Computed values

## Ge4S4Se3Te [P3m1]
PBE+D3(BJ) results
volume: 21.1 A^3/atom

## SnPb3Se4 [R3m, no. 160]
GGA-PBEsol results
volume: 28.1 A^3/atom